DFT results

Within DFT-HSE06, the Pt-Cu-Sn-Pb compound Pt₆Cu₈SnPb (#2) ((001) biaxial strain, ε = -0.5%) is found to have a theoretical band gap of 0.00 eV.
WIn₂OF₅ (#107) was studied in DFT-PBEsol (remark: doubtful: the average over energy may be far from the value at the Fermi level itself, and can even change the other way), where its density of states within about 0.2 eV of the Fermi level equals 0.601 states/eV per atom.
Mn2Fe5Pd (Imm2) was studied in HISS (remark: not the ground state; doubtful: the run may have ended in a false, metastable or unconverged electronic or spin state), where its density of states within about 0.2 eV of the Fermi level equals 0.362 states/eV per atom, its spin polarisation near the Fermi level equals -43.81 % and its largest spin moment on one atom equals 3.219 μB.
the cesium lithium rhodium oxide Cs₂Li₂RhO₄ (#71) was studied in DFT-PBEsol, where its volume equals 15.6 Å³/atom.
Within DFT-HSE06, the lead magnesium tin telluride Pb₂MgSnTe₄ (#160) (remark: doubtful: it includes the strain energy of another functional's geometry) is found to have a formation energy of -0.52 eV/atom.
carbon disulphide (#167) (at 1 GPa) was studied in DFT (LDA), where its mean electron effective mass equals 1.45 m_e.
Within DFT (LDA), EuCuSF (#129) is found to have a net magnetic moment of 1.75 μB/atom.
hemusite (Cu₆SnMoS₈) (at 2 GPa) was studied in DFT-r2SCAN, where its hole mass (harmonic mean over directions) equals 0.511 m_e.